DFT results

BiCaO6SbSr [R3, rhombohedral] was studied in PBEsol (remark: doubtful: the cell and its end members may not have kept one structure), where its enthalpy of mixing ΔH_mix from the R3 end members Ca2BiSbO6 and Sr2BiSbO6 equals 11.23 meV/atom.